GeS2 (P42/nmc), point defect Ni(Ge), growth conditions most conducive to defect formation / r2SCAN+rVV10 with HSE06 band edges (remark: further charges may be stable) / defect formation enthalpy with the Fermi energy at midgap: 1.75 eV
HfP2 (0 0 1) surface (Pnma), terminated by P over P / r²SCAN / vacuum work function: 5.55 eV
GeSbTe3 (R-3), Ge–Sb exchange defect, charge: 0 / r2SCAN+rVV10 / swap energy ΔE_swap for two nearby atoms: 0.86 eV
CrCs2H4F10 (1 0 -1) surface (P21/c), terminated by H over F, F and F / r2SCAN+U / magnetization integrated within the sphere around each topmost Cr atom: 1.59 Bohr magnetons
BiNi (0 0 1) surface (Cmcm), terminated by BiNi over BiNi / r²SCAN / vacuum work function: 4.26 eV
NaSrBO3 (P21/c), (001) surface, ending in Na over O, from the bulk band edges / r²SCAN / ionization potential (IP): 4.33 eV
CuZn2AlSe4 (I-42m), (110) surface, ending in Zn2Se2 over CuAlSe2, from the bulk band edges / r²SCAN / ionization potential (IP): 5.45 eV
SrAl2S4 (Cccm), (010) surface, ending in half a plane of Sr over S / r²SCAN / out-of-plane displacement of outer strontium atoms (positive away from the slab centre): -0.57 angstrom
CrVO4-type InPO4 (Cmcm), C on O's site, site 8f at 0 0.25 0.06 / r2SCAN with HSE06 band edges / emission FWHM at 300 K for electron capture in charge state +2: 0.93 eV
SnNiO3 (R3c) / r2SCAN+U / formation energy: -1.65 eV per atom
AgCdInSe3 (Cm), F on Se's site, site 2a at 0.5 0 0.25 / r2SCAN+rVV10 with HSE06 band edges / ε(0/1+) − E_v: 0.73 eV / E_c − ε(0/1+): 0.01 eV
TmRbO2 (R-3m), point defect N(O) / r2SCAN with HSE06 band edges / ZPL energy for electron capture by the 0 charge state: 2.69 eV / structural relaxation energy after a defect of charge 0 captures an electron: 0.94 eV / average phonon energy for electron capture in charge state 0: 42 meV / Huang–Rhys factor S (lower bound, electron capture, q = 0): 22.2 / configuration-coordinate crossing-point barrier for electron capture by the 0 charge state: 0.82 eV / vertical emission energy for radiative electron capture by the 0 state: 1.75 eV